Simulation summary

## V7AlN2 in Fm-3m, no. 225
BEEF-vdW results
Voigt–Reuss–Hill shear modulus: 76.73 GPa
VRH Young's modulus: 205.7 GPa
elastic constant C11: 335.1 GPa
elastic constant C12: 154.3 GPa
elastic constant C44: 68.77 GPa
Voigt-Reuss-Hill Poisson ratio ν_VRH: 0.340

## SnCd3SeTe3 in Amm2, no. 38, shear strain of +3% between the [100] and [010] directions
LDA results
computed VBM–CBM gap: 0.00 eV

## chalcostibite CuSbS2, -1.2% axial strain in the [010] direction
CHGNet 0.3.0+D3(BJ) (machine-learned potential) results
remark: doubtful: it relaxed to a cell whose proportions differ from the given one's by over 8%
energy relative to the unstrained structure: 0.307 meV per atom
uniaxial stress σ (positive in tension): -0.382 GPa

## BaNiC2O6 in R-3m, no. 166
PBEsol results
remark: not the ground state
heat of formation: -1.72 eV atom⁻¹

## MgGa2Se2S2 in C2, no. 5
HSE06 results
computed Eg^dir: 2.658 eV

## AuAlSe2 in R-3m, no. 166
r2SCAN results
K0: 69 GPa

## LaYRh2In4 in C2/m, no. 12, at p = 4.5 GPa
HSE06 results
computed VBM–CBM gap: 0.00 eV

## Pb2NbTaO6 in P4/mmm, at 8 GPa
PBEsol+DMFT results
computed VBM–CBM gap: 0.00 eV